r2SCAN predicts that the NaCuZnSiS4 (101) surface (I-4) has a specific surface energy of 0.41 J m-2. r2SCAN gives Ti5GeN4 (R-3m) an atomic volume of 10.8 Å³ per atom.